{"compound": "orthorhombic Y₃FeC₄", "space_group": "Immm", "method": "r2SCAN", "theoretical density [g/cm^3]": 5.57, "decomposition energy ΔEd (compound minus competing phases) [meV atom⁻¹]": 120, "crystal binding energy relative to isolated atoms [eV/atom]": 6.23, "Fermi-level density of states [per eV per atom]": 0.28}
{"compound": "monoclinic Ag₂Ir₂O₅", "space_group": "P2₁/c", "method": "r2SCAN", "theoretical density [g/cm^3]": 10.70, "decomposition energy ΔEd (compound minus competing phases) [meV atom⁻¹]": 69, "crystal binding energy relative to isolated atoms [eV/atom]": 4.41, "Fermi-level density of states [per eV per atom]": 0.45}
{"compound": "triclinic C₂₁N", "space_group": "P1̄", "method": "r2SCAN+rVV10", "theoretical density [g/cm^3]": 2.33, "decomposition energy ΔEd (compound minus competing phases) [meV atom⁻¹]": 40, "crystal binding energy relative to isolated atoms [eV/atom]": 7.54}
{"compound": "super-Cmcm InSb", "method": "r2SCAN+rVV10", "theoretical density [g/cm^3]": 7.03, "decomposition energy ΔEd (compound minus competing phases) [meV atom⁻¹]": 136, "crystal binding energy relative to isolated atoms [eV/atom]": 2.79, "Fermi-level density of states [per eV per atom]": 0.32, "experiment": "InSb (F-43m): density = 5.8 g/cm³, cohesive energy = 523 kJ/mol, or 2.71 eV per atom (298 K, enthalpy of atomization at 25 C)"}